DFT results

compound  symmetry  method  result
Mg14SnSb  P-6m2, no. 187  r2SCAN  width of the photon-energy range with hyperbolic dispersion 0.00 eV; average imaginary part of the interband relative permittivity (800–2500 nm) 78
La2PdTe  Cmcm, no. 63  r2SCAN+rVV10  mean Bader atomic volume of lanthanum 24.3 Å3; mean Bader atomic volume of palladium 30.0 Å3; mean Bader atomic volume of tellurium 40.1 Å3